Simulation summary

| formula | symmetry | method | shear modulus [GPa] | Young's modulus [GPa] | Poisson ratio | density [g/cm³] | hydrostatic bulk modulus [GPa] | universal anisotropy index |
|---|---|---|---|---|---|---|---|---|
| VNb2Si6 | C222 | r2SCAN meta-GGA | 151 | 356 | 0.18 | 5.37 | 182 | 0.07 |
| RhY2Si | Amm2 | r2SCAN meta-GGA | 29.3 | 79.3 | 0.35 | 5.85 | 90.0 | 0.72 |
| Al2CaGe2 | P-3m1 | r2SCAN meta-GGA | 48.1 | 115 | 0.20 | 3.69 | 63.4 | 0.24 |
| C18H12N6NiS4 | P-1 | r²SCAN+rVV10 | 5.6 | 15.1 | 0.34 | 1.66 | 15.2 | 3.3 |
| Ni2CuTe4 | Fd-3m | r2SCAN meta-GGA | 26.8 | 71.8 | 0.34 | 7.28 | 74.6 | 0.07 |
| serrabrancaite (MnPO4·H2O) | - | r²SCAN+U | 40.3 | 102 | 0.26 | 3.13 | 64.6 | 0.94 |
| W2Nb | P-3m1 | r2SCAN meta-GGA | 110 | 292 | 0.32 | 15.5 | 269 | 0.19 |
| SrTb2O4 | Pnma | r2SCAN meta-GGA | 66.5 | 168 | 0.26 | 7.53 | 112 | 0.25 |
| RhMgSr | Pnma | r2SCAN meta-GGA | 26.3 | 67.3 | 0.28 | 5.10 | 51.3 | 0.53 |
| GaPd5Sc2 | Pbam | r2SCAN meta-GGA | 31.1 | 87.2 | 0.40 | 9.12 | 150 | 0.28 |
| NbTiCu6Te8 | P-4m2 | r²SCAN+rVV10 | 19.4 | 49.1 | 0.27 | 6.28 | 35.1 | 0.01 |
| PdNF | P-1 | r²SCAN+rVV10 | 16.5 | 44.6 | 0.35 | 5.68 | 34.4 | 10 |